Computed values

the study of adsorption in the RPA (on RPBE's orbitals and structures) gives a (0001)-oriented hexagonal GePd<sub>2</sub> surface (sites: 2) a ΔE<sub>RPA</sub>(top − best non-top site) for CO of -0.19 eV.

the study of adsorption in the RPA (on RPBE's orbitals and structures) gives the (100) surface of rhodium lead antimonide (Rh<sub>3</sub>Pb<sub>2</sub>Sb) in Cmcm, #63 a ΔE<sub>RPA</sub>(top − best non-top site) for CO of 0.07 eV.

the study of adsorption in the RPA (on RPBE's orbitals and structures) gives the (101) surface of Mg-Rh-Ir compound MgRh<sub>2</sub>Ir in Imm2, #44 a ΔE<sub>RPA</sub>(top − best non-top site) for CO of -0.14 eV.

the study of adsorption in the RPA (on RPBE's orbitals and structures) predicts that the (114) surface of calcium nickel arsenide (CaNi<sub>2</sub>As<sub>2</sub>) in I4/mmm, #139 has a ΔE<sub>RPA</sub>(top − best non-top site) for CO of -0.03 eV.

the study of adsorption in the RPA (on RPBE's orbitals and structures) gives the (111) surface of Hf-Ni-Ir compound HfNiIr<sub>2</sub> in P4/mmm, #123 a ΔE<sub>RPA</sub>(top − best non-top site) for CO of -0.03 eV.

the study of adsorption in the RPA (on RPBE's orbitals and structures) predicts that the (0001) surface of hafnium molybdenum carbide (Hf<sub>2</sub>Mo<sub>2</sub>C<sub>3</sub>) in R-3m, #166 (sites: 2) has a ΔE<sub>RPA</sub>(top − best non-top site) for CO of -0.03 eV.

the study of adsorption in the RPA (on RPBE's orbitals and structures) gives the (110) surface of HfMoZn4 in F-43m (sites: 2) a ΔE<sub>RPA</sub>(top − best non-top site) for CO of 0.57 eV.

the study of adsorption in the RPA (on RPBE's orbitals and structures) gives the (111) surface of Zr2Ir6B in Fm-3m a ΔE<sub>RPA</sub>(top − best non-top site) for CO of -0.19 eV.